DFT results

Compound; Space group; Case; Method; Remark; Result
gas-phase formation of Rh(HCOO)(PF3)2 and HCl from RhCl(PF3)2 and HCOOH by protonolysis; -; -; ωB97X-D3(BJ); -; "reaction entropy at 298 K and 1 bar -40.8 J/(mol K); zero-point contribution to the reaction enthalpy -10.6 kJ/mol"
TiO2:Al (rutile, 2 Al_Ti + 1 V_O in 8 f.u.); -; lowest arrangement found, (001) film at +1% biaxial strain, space group Cm; HSE06 on r2SCAN+rVV10 geometries; not checked against measurements; calculated band gap 3.79 eV
the gas-phase dissociative ionization e⁻ + SeH(OiPr) → Se(OiPr) + H⁺ + 2 e⁻; -; -; PBE0-D3(BJ)//ωB97X-D3(BJ); not checked against measurements; thermochemical threshold energy at 0 K 16.48 eV
C2H6* dissociation to 2 CH3* on the Al/Rh termination of RhAl(110); -; -; harmonic transition-state theory on r2SCAN+rVV10//rev-vdW-DF2; the same calculation in rev-vdW-DF2 missed its lab check on barriers; "log10 of the forward rate constant in s⁻¹ (200 °C) -13.4; log10 of the forward rate constant in s⁻¹ (300 °C) -9.1; log10 of the forward rate constant in s⁻¹ (400 °C) -6.0; log10 of the backward rate constant in s⁻¹ (300 °C, per site at unit coverages) -5.4; log10 of the reaction probability per collision from the gas (300 °C) -20.7"
wurtzite ZnO co-doped with Li (16.7% of cation sites) and Y (16.7% of cation sites); -; stress-free, one quasi-random Zn32Li8Y8O48 cell; HSE06; not checked against measurements; longitudinal sound speed along c at open circuit 5.73 km/s
gas-phase bond fission of CF3CHF yielding C2HF3 + F; -; parent molecule: 1,2,2,2-tetrafluoroethyl radical; ωB97M-V//ωB97X-D3(BJ); not checked against measurements; bond dissociation energy at 0 K 2.89 eV
Ni at the coincidence interface of Cu(111) with bcc Ta(110); -; one solute atom per 0.78 nm², matched at 14:10 surface cells, rotated by 10.2°, Ta strained by 3.1% and -2.7%; r2SCAN; "not checked against measurements; an idealized interface, with no sites tried inside the Ta; the conductor would break within itself first"; free-surface segregation energy from a substitutional site in bulk Cu (negative if bound) (solute on the Ta fracture surface) -0.24 eV
Si(100)-(2×1), with one H on each dimer atom; -; reaction Si-H* + aniline → Si-NHPh* + H2, 1.18 nm² cell; optB88-vdW//r2SCAN+rVV10; not checked against measurements; "reaction energy (from the separated reactants to the adsorbed products) -0.57 eV; reaction energy (from the separated reactants to the separated products) -0.48 eV; desorption energy of the gaseous product 0.09 eV"
fcc cobalt; -; cobalt vacancy (V_Co), in the lowest form on its migration path; RPBE; -; change in the total moment from the defect -1.3 μB
Σ13 (510)[001] symmetric tilt grain boundary in diamond-cubic Ge; -; -; r2SCAN; not checked against measurements; work of cleaving the perfect crystal on the boundary's planes 2.54 J/m²
perovskite BaTiO3 with 2 Ga for Ti and 1 O vacancy in 8 formula units; -; lowest arrangement found, stress-free, space group P4mm, pseudocubic axes a ≤ b ≤ c; r2SCAN+rVV10; "not checked against measurements; the cell is polar, so this may be a frozen ferroelectric's response; includes local shifts around the defects"; ionic polarization from formal charges 16.7 μC/cm²
tetragonal (P42/nmc) phase of ZrO2 doped with Ga on 12.5% of cation sites, with 3.12% of the O sites vacant for charge compensation; -; clamped to the polar phase's (001) plane at -2% biaxial strain, in its own lowest orientation, one quasi-random Zr28Ga4O62 cell; r2SCAN+rVV10; the tetragonal cell is distorted, and is tetragonal only on average; "volume per cation site 32.94 Å³; mean in-plane stress (positive if tensile) -2.5 GPa"
gaseous ClCO⁺; -; singlet, cation of: chloroformyl radical; ωB97X-D3(BJ); -; "Hirshfeld charge on the C atom 0.43 e; Hirshfeld charge on the O atom 0.08 e; Hirshfeld charge on the Cl atom 0.48 e"
GaN(10-10) surface with every top-layer Ga capped by one NH2 and every top-layer N capped by one H; -; "reaction N-H* + N-GaMe2* → (N)2GaMe* + CH4 (later ligand exchange; following N-H* + GaMe3 → N-GaMe2* + CH4; the grafted Ga is bonded to one N and one NH2 of the surface), 0.99 nm² cell"; transition-state theory on r2SCAN+rVV10; "this method missed its lab check on barriers; a lower path may exist"; "log10 of the rate constant of crossing the barrier in s⁻¹ (100 °C) -9.4; log10 of the rate constant of crossing the barrier in s⁻¹ (200 °C) -4.8; log10 of the rate constant of crossing the barrier in s⁻¹ (300 °C) -1.7; log10 of the rate constant of crossing the barrier in s⁻¹ (400 °C) 0.4"
aqueous-phase [Fe(NO3)3(H2O)2]; -; "pentagonal bipyramidal, sextet, ligand bound by 5 O; ligand, in any protonation state: nitrate"; ωB97M-V/SMD//B3LYP-D4 with no outer waters; -; "HOMO energy -11.018 eV; LUMO energy (may be a diffuse state) -2.152 eV; continuum solvation energy -105.9 kJ/mol; dipole moment 13.48 D"
GaMe3 adsorbed on amorphous InGaZnO4 with 6.9 OH per nm²; -; coverage 0.86 per nm², reacted: split into GaC2H6 (on O) and CH3 (on Ga), 1 Ga-C bond opened; HSE06-D3//r2SCAN+rVV10; "not checked against measurements; one small patch, and a learned potential made the glass; the surface is metastable, as it has a lower form; other products may be lower"; reactive adsorption energy from the gas (negative if exothermic) -1.93 eV
β-Si3N4(0001) with 6.0 F and 6.0 NH per nm²; -; etch step (*N)2(*NH)SiF + HF(g) + NH3(g) → (*N)2SiF2···*NH2 + NH3(g) (HF adding across the Si-N back bond (to *NH), with NH3 as the proton's relay), 1.50 nm² cell; rev-vdW-DF2//r2SCAN+rVV10; r2SCAN+rVV10 missed its lab check on barriers; "activation barrier (from the adsorbed state) 1.19 eV; transition-state energy (relative to the separated reactants) 0.01 eV; reverse barrier (from the adsorbed products) 0.23 eV; overall barrier (largest rise from any state to a later one, desorption included) 1.41 eV"
the aqueous cleavage of the Si-O bond of Si(NH2)(OH)2-OSiH3 (a cluster model of silicon oxynitride) by F⁻; -; 3 further explicit waters, etchant at 1 mol/L, associative path; B3LYP-D4/C-PCM; this method missed its lab check; Gibbs energy rise at 25 °C (between the two points that set ωB97M-V's barrier) 73.1 kJ/mol
ordered In0.125Al0.875N; #8; arsenic interstitial (As_i), an ordered alloy, with the pure elements as reservoirs; HSE06; "a lower state may be missing; the guest may have taken a host atom's site; an unsure finite-size correction; not checked against measurements"; formation energy with Fermi level at valence band top (charge +5) -0.66 eV
B1 hafnium nitride; -; -; TASK; not checked against measurements; "Fermi surface area summed over both spins 46.3 Å⁻²; mean Fermi velocity 12.4 ×10⁵ m/s; density of states at the Fermi level 0.282 states/(eV atom)"
gas-phase dissociative attachment (e + Co(O2CH)2 → O2CH⁻ + Co(O2CH)); -; -; ωB97M-V//ωB97X-D3(BJ); not checked against measurements; thermochemical threshold energy at 0 K 1.35 eV
zb-GaN with 12.5% of the cations replaced by Mg and 4.17% of the N sites left vacant for charge compensation; -; stress-free, one quasi-random Ga42Mg6N46 cell; r2SCAN+rVV10; -; "mean Bader charge of Ga 1.62 e; mean Bader charge of Mg 1.67 e; mean Bader charge of N -1.70 e"
thermal ALD recipe for IrSi (pulse order: Ir(CH2CHCH2)3, SiH4) on IrSi(011) with Si surface termination (b < a < c cell); -; doses: 10 Pa for 2 s then 100 Pa for 10 s, with 5 s purges; a mean-field microkinetic model on r2SCAN+rVV10//rev-vdW-DF2 (worse than guessing on published processes); "this model missed its lab check; growth from the precursor alone may be false; the model has no sink for the precursor's carbon, so any that stays limits growth; unlimited, CVD-like growth from an endless supply of gas, off the film's composition, with solid C favoured"; "net Ir growth per cycle (300 °C) 3.8 atoms/nm²; net Si growth per cycle (300 °C) 6.3 atoms/nm²; net Ir growth per cycle (400 °C) 52 atoms/nm²; net Si growth per cycle (400 °C) 87 atoms/nm²"
tetragonal (P42/nmc) HfO2 with Si on 6.25% of the cation sites, with the dopants filling adjacent cation planes in turn, normal to the polar phase's b axis; -; stress-free, Hf30Si2O64 cell; LDA; "the same calculation in r2SCAN+rVV10 missed its lab check; functionals disagree widely"; "mean static permittivity (at fixed strain) 35.4; lowest principal static permittivity (at fixed strain) 23.8; middle principal static permittivity (at fixed strain) 36.1; highest principal static permittivity (at fixed strain) 46.4"